DFT results

| formula | system | functional | remark | result |
|---|---|---|---|---|
| amorphous multicomponent oxide with In, Ga and Zn cations in a mole ratio of 3:1:2 | Zn atom (bonded to 4 O; 3.71 Å from the defect) at an O vacancy holding one H (charge +1; as H on metal; the missing O was bonded to 1 In, 1 Ga and 2 Zn; nearest metals Ga at 1.7 Å, In at 2.2 Å, Zn at 2.9 Å, Zn at 3.0 Å and Zn at 3.0 Å) | r2SCAN meta-GGA | such values missed their lab check; a learned potential made the glass; includes a lasting rearrangement of the glass | nuclear quadrupole coupling constant C_Q of ⁶⁷Zn -23.1 MHz; quadrupolar asymmetry parameter ηQ 0.86 |
| amorphous multicomponent oxide with In, Ga and Zn cations in a mole ratio of 1:1:2 | Zn atom (bonded to 4 O; 3.17 Å from the defect) at an O vacancy holding one H (charge -1; as H on metal; the missing O was bonded to 2 In and 2 Zn; nearest metals Zn at 1.6 Å, In at 1.9 Å, Zn at 2.3 Å, In at 2.8 Å and Zn at 3.5 Å) | HSE06 on r²SCAN geometries | such values missed their lab check; a learned potential made the glass; metals trap two of the electrons, and in HSE06 such forms are almost never as stable as charge +1 | nuclear quadrupole coupling constant C_Q of ⁶⁷Zn 33.4 MHz |
| indium zinc oxide (amorphous, 1 In per 3 Zn) | Zn atom (bonded to 4 O at 1.95 to 2.03 Å), pristine, quenched model 4 | HSE06 on r²SCAN geometries | such values missed their lab check; a learned potential made the glass | nuclear quadrupole coupling constant C_Q of ⁶⁷Zn 24.5 MHz |
| amorphous InGaZnO4 of low density (4.75 g/cm³) | Zn atom (bonded to 4 O at 1.89 to 2.05 Å) (the lower in coupling of 2 such), defect-free, quenched sample 5 | LAK on r²SCAN geometries | such values missed their lab check; a learned potential made the glass | nuclear quadrupole coupling constant C_Q of ⁶⁷Zn -23.5 MHz |
| amorphous multicomponent oxide with In, Ga and Zn cations in a mole ratio of 1:3:6 | Zn atom (bonded to 4 O at 1.89 to 2.09 Å), pristine, quenched model 3 | r²SCAN with semicore states | such values missed their lab check; a learned potential made the glass | nuclear quadrupole coupling constant C_Q of ⁶⁷Zn 30.8 MHz |
| amorphous multicomponent oxide with In, Ga and Zn cations in a mole ratio of 1:1:4 | Zn atom (bonded to 4 O; 3.83 Å from the defect) at an O vacancy (charge 0; the missing O was bonded to 1 Ga and 3 Zn; nearest metals Zn at 1.5 Å, Ga at 1.6 Å, Zn at 2.2 Å, Zn at 2.6 Å and Zn at 2.8 Å) | r2SCAN meta-GGA | such values missed their lab check; a learned potential made the glass; includes a lasting rearrangement of the glass | nuclear quadrupole coupling constant C_Q of ⁶⁷Zn 17.8 MHz; quadrupolar asymmetry parameter ηQ 0.65 |
| amorphous multicomponent oxide with In, Ga and Zn cations in a mole ratio of 5:1:6 | Zn atom (bonded to 4 O at 1.96 to 2.06 Å), pristine, quenched model 3 | LAK on r²SCAN geometries | such values missed their lab check; a learned potential made the glass | nuclear quadrupole coupling constant C_Q of ⁶⁷Zn 13.9 MHz |
| amorphous In-Ga-Zn oxide (In:Ga:Zn = 2:1:2) | Zn atom (bonded to 5 O at 1.87 to 2.28 Å), defect-free, quenched sample 1 | r2SCAN meta-GGA | such values missed their lab check; a learned potential made the glass | nuclear quadrupole coupling constant C_Q of ⁶⁷Zn -24.3 MHz; quadrupolar asymmetry parameter ηQ 0.58 |
| indium zinc oxide (amorphous, 1 In per 1 Zn) | Zn atom (neighbours O at 1.96, 1.97, 1.97 and 1.98 Å; nearest metal In at 2.94 Å; 2.2 Å from the defect) at an O vacancy (charge +2; the missing O was bonded to 2 In and 1 Zn; nearest metals In at 2.1 Å, Zn at 2.2 Å, In at 2.3 Å, Zn at 2.9 Å and In at 2.9 Å) | HSE06 on r²SCAN geometries | such values missed their lab check; a learned potential made the glass | nuclear quadrupole coupling constant C_Q of ⁶⁷Zn -10.5 MHz; quadrupolar asymmetry parameter ηQ 0.81 |